Computed values

When the (101) surface of MgPtSi [Pnma, #62] is calculated with PET-MAD, on a structure that it relaxed and DFT didn't, the adsorption energy of COOH by a learned potential, which relaxed the structure is -2.07 eV, the adsorption energy of HCOO by a learned potential, which relaxed the structure is -3.41 eV and the adsorption energy of COOH less that of HCOO by a learned potential, which relaxed the structure is 1.34 eV.